Simulation summary

r2SCAN+rVV10 gives rhombohedral SrCaS₂ in R-3m an average volume per atom of 25.0 Å³/atom.
r2SCAN gives orthorhombic Cs₂Rb₂SeS₃ in Pmm2 an average volume per atom of 41.8 Å³/atom.
r2SCAN gives Mg3CoO4 in Pm-3m an average volume per atom of 9.3 Å³/atom.
r2SCAN gives cubic Li₂NdIn in Fm-3m an average volume per atom of 21.4 Å³/atom.